HSE06 ΔSCF on r²SCAN+rVV10 geometries gives a surface Al atom (bonded to 5 O; 1.5 Å below the adsorbate-free surface's top heavy atom) beside reacted SiHMe3 (split into C2H7Si (on Al and O) and CH3 (on Al)) on pristine (0001) facet of α-phase Al2O3 (at a coverage of 0.73/nm²) (remark: its lab check passed, but had no case like this; other products may be lower) a XPS chemical shift of Al 2p3/2 from the substrate component of 0.29 eV.